## C substituting for O, with F added, near the a-SiO2/a-InGaZnO4 interface, 5.4 Å into the amorphous InGaZnO4 from interface 1
HSE06 results
remark: one site in one model; includes a wider rearrangement of the stack; a lower state of another sort isn't counted; an unsure charge correction; not checked against measurements
binding energy versus interstitial F 5.1 Å into amorphous InGaZnO4, positive if bound, p-type limit with E_F at the a-InGaZnO4 VBM: 2.75 eV
binding energy relative to interstitial F 5.1 Å into amorphous InGaZnO4, bound positive, midgap Fermi level of amorphous InGaZnO4: 2.75 eV